Simulation summary

With r2SCANh, we obtain for MgCuLiS2 (P-3m1) a net magnetic moment μ of 0.00 μB per atom.

With r2SCAN+rVV10, we obtain for VIBr2 (C2/c) a density of 4.60 g/cc, a formation energy with respect to competing phases of 25 meV atom⁻¹, an energy of cohesion of 3.32 eV/atom and a DOS at the Fermi level of 0.18 per eV per atom.

With r2SCAN+U, we obtain for Mn7O12 (Im-3) a density of 5.03 g/cc, a formation energy with respect to competing phases of 41 meV atom⁻¹ and a DOS at the Fermi level of 0.22 per eV per atom.

Calculations on CrMnKCl6 (P312) with PBE yield an E_f of -1.36 eV/atom.

With r2SCAN+U, we obtain for CrAuF6 (P-1) a maximum atomic magnetic moment μ_max of 2.19 Bohr magnetons, a saturation magnetisation μ_0M_s of 0.00 T and an energy gain of the FM state over the most stable alternative spin configuration of -5 meV per magnetic atom.

In the lab, CaTiO3 (perovskite, orthorhombic Pbnm, Pnma) shows a density of 4.044 g/cm³ (from unit cell). With r2SCAN+U, we obtain for CaTiO3 (R-3) a density of 3.72 g/cc.

Calculations on MgH5B (I-4) with r2SCAN yield an ε_∞ (r2SCAN) of 2.33.

Calculations on Cu2BaAs2 (I4/mmm) with PBE yield a density of 6.57 g/cc, a formation energy with respect to competing phases of 2 meV atom⁻¹, an energy of cohesion of 3.50 eV/atom and a DOS at the Fermi level of 0.48 per eV per atom.